Computed values

Task: estimate the transition-state theory on r²SCAN+rVV10 result for the reaction C2H5* → C2H4 + H* at a full inhibitor layer of iodoethane (bound by EtI → C2H5* + I*; 1.7 per nm²) on amorphous HfO2 with 6.7 OH/nm² (cell footprint 1.19 nm²) (remark: this method missed its lab check on layers' densities and losses; one patch of a glass that a learned potential made).
Answer: log10 of the rate constant of desorption of the gaseous product in s⁻¹ (250 °C) 11.3

Task: estimate the transition-state theory on optB88-vdW//r²SCAN+rVV10 result for benzoic acid adsorbed on bare Ru(0001) slab (cell footprint 1.01 nm²) (remark: not checked against measurements).
Answer: Arrhenius activation energy of molecular desorption (250 °C) 2.61 eV, log10 of the rate constant of molecular desorption in s⁻¹ (150 °C) -11.7, log10 of the rate constant of molecular desorption in s⁻¹ (250 °C) -5.7, log10 of the rate constant of molecular desorption in s⁻¹ (350 °C) -1.7 and log10 of the rate constant of molecular desorption in s⁻¹ (450 °C) 1.2

Q: What does ωB97M-V/SMD//B3LYP-D4 with no outer waters and a literature proton hydration energy give for the ionization equilibrium [Al(C3H2O4)(H2O)4]⁺ ⇌ H⁺ + [Al(C3H2O4)(OH)(H2O)3] in aqueous media (ligand, in any protonation state: malonate) (remark: this method missed its lab check; the method's mean absolute error on like measurements is 4.1 log units)?
A: The pKa at 25 °C is 0.9 and the standard Gibbs energy of reaction at 25 °C is 5.3 kJ/mol.

Q: What does rev-vdW-DF2 give for Me-amd adsorbed on Si-terminated MnP-type RhSi(011) (axes b < a < c) (Me-amd: N,N'-dimethylacetamidinate) (remark: this method missed its lab check)?
A: The formation energy (against CH4(g), NH3(g) and H2(g)) is 2.61 eV.

Task: estimate the PBEsol on HSE06 geometries result for interstitial N in α-quartz SiO2 [P3221] (charge 0, spin 1/2, about C1 symmetry, nucleus: Si with 4 O at 1.61 to 1.62 Å, 2.74 Å from the atom with the most spin) (remark: the isotropic part lacks core polarization).
Answer: isotropic ²⁹Si hyperfine coupling a 0.52 MHz and axial ²⁹Si hyperfine coupling b (A∥ = a + 2b) -0.56 MHz

Q: What does r²SCAN+rVV10//rev-vdW-DF2 give for CO2* → CO* + O* on Ir(111) already carrying 3.9 × 10¹⁴ CH/cm² (1.03 nm² of surface per periodic cell) (remark: not checked against measurements)?
A: The reaction energy (each species adsorbed separately) is -0.51 eV.

Q: What does r²SCAN on r²SCAN+rVV10 geometries give for a free-standing (100) film of 6 cation layers cut from polar orthorhombic (Pca21) Hf0.5Zr0.5O2 (polar axis c, Hf and Zr in alternate planes, with 1 HCl taken up on each face per 26 Å² cell) (remark: not checked against measurements)?
A: The surface energy (mean of both faces, relative to the crystal and free HCl at 0 K) is 0.65 J/m², the energy relative to the bulk monoclinic (P21/c) phase and free HCl at 0 K is 227.4 meV per cation, the energy of the crystal that it was cut from relative to the bulk monoclinic (P21/c) phase is 54.6 meV per cation and the energy change from the bare film (per HCl taken up, negative if favorable) is -1.513 eV.

Task: estimate the harmonic transition-state theory on r²SCAN+rVV10//rev-vdW-DF2 result for surface decomposition of CH2NH2* to CHNH2* + H* on the Si termination of tetragonal-phase WSi2(112) (remark: the same calculation in rev-vdW-DF2 missed its lab check on barriers; the barrier may be too low, as DFT didn't follow the whole path).
Answer: log10 of the forward rate constant in s⁻¹ (200 °C) 1.7, log10 of the forward rate constant in s⁻¹ (300 °C) 3.8 and log10 of the forward rate constant in s⁻¹ (400 °C) 5.2

Task: estimate the r²SCAN+rVV10 result for a surface Ta atom (bonded to 3 N, and to N and F of the adsorbate; 0.3 Å above the adsorbate-free surface's top heavy atom) beside reacted NF3 (split into N (on Ta) and 3 × F (on Ta)) on TaN(100) (cubic, clean, distorted) (coverage = 0.65/nm2) (remark: the thin slab distorts; the surface is metastable, as it has a lower form; other products may be lower).
Answer: shortest bond length Ta-N 2.04 Å, longest bond length Ta-N 2.80 Å, bond length Ta-N (to the adsorbate) 1.83 Å and bond length Ta-F (to the adsorbate) 1.88 Å

Task: estimate the ωB97M-V//r²SCAN+rVV10 result for the reaction H* + H* → H2(g) (recombinative desorption) at two bonded surface atoms (Ga-H and N-H) on otherwise clean GaN(10-10), with one In atom in the nearest like top site that isn't bonded to the site (cell cross-section 1.32 nm² parallel to the surface) (remark: r2SCAN+rVV10 missed its lab check on barriers).
Answer: activation barrier 2.68 eV and reverse barrier (from the adsorbed products) 0.83 eV

Task: estimate the r²SCAN+rVV10 on r²SCAN geometries result for an extra La atom in amorphous SiBCN with 8% H (charge +1, mean over cells) (remark: not checked against measurements; the glass is a bond-switching model; the guest binds to a flaw of the glass in some cells; a lower path may be missing).
Answer: barrier to migrate 10 Å from its lowest site 3.32 eV

Task: estimate the rev-vdW-DF2 result for Mo(CO)(NO)* → Mo(NO)* + CO* on Mo(321) (remark: this method missed its lab check; a lower path, on which other bonds change too, may exist).
Answer: activation barrier from the adsorbed reactant 0.78 eV

Q: What does HSE06-D3//r²SCAN+rVV10 give for SiMe3Cl adsorbed on fluorinated wurtzite ZnO(10-10), with 11.9 F per nm² (coverage 0.75 per nm², intact) (remark: not checked against measurements; the surface is metastable, as it has a lower form; at best metastable, as a reacted form is lower in r2SCAN+rVV10; a bond of the surface opens)?
A: The adsorption energy (negative if bound) is -0.77 eV.

Task: estimate the ωB97M-V//ωB97X-D3(BJ) result for the gas-phase abstraction Pt(CH3)2(cod) + CH3 → Pt(cyclo[CH2CH2CHCHCH2CHCHCH])(CH3)2 + CH4 (cod: 1,5-cyclooctadiene) (remark: this method missed its lab check on activation energies).
Answer: activation enthalpy at 298 K (from separated reactants, doublet path) 34.2 kJ/mol

Task: estimate the transition-state theory with Eckart tunneling on PW6B95-D3(BJ)//ωB97X-D3(BJ) result for the gas-phase reaction MoO2Br2 + SiF(OSiH3)3 → MoO(OSi(OSiH3)3)Br2F (second reactant: a molecular model of a fluoride; surface modeled: silica) (remark: not checked against measurements; part of the path wasn't followed, so the barrier may be higher).
Answer: log10 of the rate constant in cm³ molecule⁻¹ s⁻¹ (100 °C, high-pressure limit) -27.8, log10 of the rate constant in cm³ molecule⁻¹ s⁻¹ (200 °C, high-pressure limit) -25.5, log10 of the rate constant in cm³ molecule⁻¹ s⁻¹ (300 °C, high-pressure limit) -23.9 and log10 of the rate constant in cm³ molecule⁻¹ s⁻¹ (400 °C, high-pressure limit) -22.8

Task: estimate the HSE06 on r²SCAN geometries result for InP (space group F-43m) doped with 6.1×10²⁰ cm⁻³ Ge occupying 3.12% of the P sublattice (periodic impurity array (q = 0), undoped r2SCAN+rVV10 latt. params., w/o SOC) (remark: not checked against measurements).
Answer: Fermi level below the valence band edge 0.154 eV and Fermi level below the conduction band edge 1.416 eV

Q: What does r2SCAN meta-GGA give for Al at the Σ5 symmetric tilt grain boundary on the (310) plane with [001] tilt axis in fcc Cu (0.81 nm² per solute atom) (remark: not checked against measurements)?
A: The free-surface segregation energy from a substitutional site in bulk Cu (negative if bound) (solute left where the cleavage finds it) is -0.04 eV.

Task: estimate the r2SCAN meta-GGA result for missing O atom with Cl added, near the boundary of amorphous SiO2 on amorphous InGaZnO4 (model 2) (3.2 Å into the a-InGaZnO4 from interface 1) (remark: one site in one model; a nearby site is lower; a lower state of another sort isn't counted; a lower structure may be missing; not checked against measurements).
Answer: binding energy (positive if bound) relative to a free Cl atom (Fermi level at the VBM of amorphous InGaZnO4) 2.51 eV and binding energy (positive if bound) relative to a free Cl atom (Fermi level at mid-gap of amorphous InGaZnO4) 3.27 eV

Task: estimate the RPBE//PBE0-D3(BJ) result for the gas-phase reaction Al(CH3CH(CH2)CH3)2(dmap) → Al(CH3CH(CH2)CH3)2 + dmap (dmap: 1-dimethylamino-2-propoxide) (remark: not checked against measurements).
Answer: reaction enthalpy at 298 K 433.9 kJ/mol

Task: estimate the r²SCAN-D4/SMD//B3LYP-D4 with no outer waters result for the aqueous conversion of [Ru(P2O7)(H2O)4]⁻ (octahedral, doublet, ligand bound by 2 phosphoryl O) to [Ru(H2P2O7)(OH)2(H2O)2]⁻ (octahedral, doublet, ligand bound by 2 phosphoryl O, protonated at phosphoryl O ×2) (balanced by liquid water; ligand, in any protonation state: pyrophosphate) (remark: not checked against measurements).
Answer: standard Gibbs energy change at 25 °C -3.8 kJ/mol

Task: estimate the ωB97M-V/SMD//B3LYP-D4 result for the oxidative attack of the HO2⁻ ion in water on the Si–Si bond of SiH2-Si at a (100)-type edge of the hydrogen-terminated Si10 cage model of silicon (with 3 extra water molecules treated explicitly, 1 mol L⁻¹ etchant, oxidation via a multistep mechanism) (remark: this method missed its lab check).
Answer: gas-phase electronic part of the Gibbs energy barrier at 25 °C -111.7 kJ/mol, continuum solvation part of the Gibbs energy barrier at 25 °C 99.4 kJ/mol, zero-point part of the Gibbs energy barrier at 25 °C 3.6 kJ/mol, thermal enthalpy part of the Gibbs energy barrier at 25 °C 2.0 kJ/mol and entropic (-TΔS) part of the Gibbs energy barrier at 25 °C 51.7 kJ/mol

Q: What does RPBE give for Cl substituting for Al at the coincidence interface of RuAl(110) with Ti-terminated TiN(111) (one solute atom per 1.64 nm², with TiN strained 1.7% and -1.2% to fit a 13:21 surface-cell match at 11.3° rotation) (remark: the same calculation in r2SCAN missed its lab check; an idealized interface, with no sites tried inside the TiN; a lower, rearranged form isn't counted; the conductor would break within itself first)?
A: The Rice-Wang change in the work of separation per solute atom (negative if embrittling) (solute on the TiN fracture surface) is -3.44 eV.

Q: What does r2SCAN meta-GGA give for Pt at the Cu position in CuAl2 [I4/mcm, no. 140] (rich conditions defined by equilibrium with the elemental solids or by vacancy formation energies falling to zero, other intermetallic or compound phases disregarded) (remark: not checked against measurements)?
A: The solution energy (Cu-rich, Pt from bulk Pt) is -1.77 eV and the solution energy (Al-rich, Pt from bulk Pt) is -2.24 eV.

Task: estimate the CCSD(T)//PBE0-D3(BJ) result for the gas-phase reaction TiH(OEt)3 → Ti(OEt)2 + EtOH (remark: not checked against measurements; the saddle lies below the separated products; the products need a change of spin).
Answer: activation enthalpy at 298 K (one step) 232.6 kJ/mol

Task: estimate the a collision-limit estimate on ωB97M(2)//PBE0-D3(BJ) result for the gas-phase reaction [Zn(SiH3)2]2 → 2 Zn(SiH3)2 (remark: not checked against measurements).
Answer: log10 of an upper bound on the high-pressure rate constant in s⁻¹ (200 °C) 12.9

Task: estimate the r2SCAN meta-GGA result for the Ru/a-W5Si3/Ru junction with an approximately 10 Å film of melt-quenched W5Si3 between hcp Ru(0001) slabs (min. energy over 3 small samples, stack read from bottom to top, orientation relationship: close-packed rows parallel) (remark: a learned potential made the glass).
Answer: net Bader charge per area of the lower Ru -3.5 e/nm², net Bader charge per area of the W5Si3 7.4 e/nm² and net Bader charge per area of the upper Ru -3.9 e/nm²

Task: estimate the r²SCAN+rVV10 result for the (100) face of ZrO2 in the monoclinic P21/c phase (with water at a chemical potential of -1.5 eV from a free molecule's energy at 0 K, lowest termination found) (remark: not checked against measurements).
Answer: water coverage 7.2 H2O per nm²

Task: estimate the ωB97M-V//ωB97X-D3(BJ) result for gaseous SeOBr (name: bromooxoselenium) (remark: not checked against measurements).
Answer: vertical ionization energy 9.56 eV, adiabatic ionization energy 9.41 eV and vertical electron affinity 1.91 eV

Task: estimate the PBE0-D3(BJ) result for the gas-phase reaction Ir(hfac)3 → Ir(hfac)2 + hfac (hfac: hexafluoroacetylacetonato).
Answer: Ir-O distance to the leaving ligand in the reactant 1.995 Å, total Wiberg-Mayer bond order to the leaving ligand 0.89, Bader charge on the leaving ligand in the reactant -0.57 e and electronic dissociation energy to unrelaxed fragments 552 kJ/mol

Task: estimate the transition-state theory on r²SCAN+rVV10 result for the reaction Al-O + HBr → Al-Br + H-O of one molecule with one Al-O bond in Al2O3 in the amorphous state (a single typical 1.74 Å bond between the attacked Al (bound to 4 O) and the leaving O (bound to 3 Al, angles to the bond 114° and 116°)) (remark: not checked against measurements; a learned potential made the glass; other bonds change too; the highest of 2 saddles; includes the molecule's move from another atom, where it may react more easily; the attacked bond doesn't fully break; a higher saddle may lie on the way; the search may have missed a lower form; no tunnelling or back reaction).
Answer: log10 of the prefactor in s⁻¹ (including the zero-point term, 25 °C) 14.0, log10 of the prefactor in s⁻¹ (including the zero-point term, 400 °C) 13.5 and log10 of the prefactor in s⁻¹ (including the zero-point term, 900 °C) 13.4

Q: What does LAK on r²SCAN geometries give for an In atom (with a share of the trapped electrons; neighbours O at 2.14, 2.14, 2.16 and 2.16 Å; nearest metal In at 2.80 Å; 3.5 Å from the defect) at interstitial H (charge -1; as a hydroxyl; nearest metals In at 2.5 Å, In at 2.8 Å, In at 2.8 Å, In at 3.1 Å and In at 3.4 Å) in a-InZnO (In:Zn = 2:1) (remark: such values missed their lab check, which had only other elements; a learned potential made the glass; metals trap two of the electrons, and in HSE06 such forms are almost never as stable as charge +1; includes a lasting rearrangement of the glass; the sign means little, as η is near 1)?
A: The quadrupole coupling C_Q of ¹¹⁵In is -173 MHz and the field-gradient asymmetry η is 0.93.

Task: estimate the scalar-relativistic ωB97M-V result for an isolated pair of neutral Sn and La atoms (lowest electronic state found, head-on collision, by centre-of-mass energy) (remark: not checked against measurements).
Answer: distance of closest approach (at 1000 eV) 0.740 Å and distance of closest approach (at 3000 eV) 0.534 Å